Computed values

We ran GAM on CsInVCl$_6$ in P312 (remark: not the ground state) and found that its largest spin moment on one atom is 2.670 μB.

When CoPdP in P4/nmm is calculated with HSE06 hybrid DFT, the theoretical band gap is 0.00 eV.

We ran MACE-MPA-0 (machine-learned potential) on Mo$_2$Si$_3$C$_5$ in Imm2 and found that its elastic Debye temperature is 576.2 K.

When a neutral N vacancy (site 1 of 3) in Ti8N4O in P-4m2 (26-atom cell) is calculated with PBEsol+DMFT, the largest lasting moment of a d shell in the paramagnet is 0.200 μB and the largest instantaneous moment of a d shell is 1.614 μB.

When Zr$_2$Co$_2$Ni in Immm is calculated with DFT (PBEsol), the density of states within about 0.4 eV of the Fermi level is 1.147 states/eV per atom.

We ran PET-OMat-S+D3(BJ) (machine-learned potential) on a neutral Sn antisite on the Fe site (SnFe) in Fe$_3$Sn$_7$ in Im-3m (40-atom cell, Fe-rich) and found that its formation energy is 1.88 eV.

When YH$_6$Cu$_3$O$_6$Cl$_3$ in P-3m1 is calculated with r2SCAN meta-GGA (remark: not the ground state), the largest spin moment on one atom is 0.712 μB.

When the (10-10) surface of CaMgSc2Zn4 in R-3m (4.1 Å film) is calculated with HSE06 hybrid DFT, the density of states within about 0.2 eV of the Fermi level is 0.722 states/eV per atom.

We ran DFT (PBEsol) on the BaZn(1 1 0) surface in Pm-3m (22.6 Å film) and found that its density of states within about 0.2 eV of the Fermi level is 0.846 states/eV per atom.

We ran DFT (PBEsol) on Ti$_4$TaRu$_3$Cu$_2$ in R3m and found that its elastic constant C33 is 327.4 GPa, its elastic constant C44 is 44.68 GPa, its Poisson's ratio (Hill average) is 0.385, its longitudinal speed of sound in a polycrystal is 5.399 km/s, its transverse speed of sound in a polycrystal is 2.339 km/s and its elastic Debye temperature is 323.6 K.

When a 2D sheet of YSiTe$_3$ is calculated with r2SCAN meta-GGA, the electron affinity is 4.64 eV.

When a neutral missing Zn atom (VZn) (site 2 of 2) in Sc$_2$Zn$_3$Si in Fmmm (36-atom cell, from the pure elements) is calculated with PET-OMAD-S (machine-learned potential), the formation energy is 1.37 eV.